DFT results

| crystal | space group | case | functional | IP [eV] |
|---|---|---|---|---|
| trigonal CuInO2 (copper indium oxide) | P3m1 | (11-20) facet, slab thickness = 6.9 Å | PBEsol | 4.71 |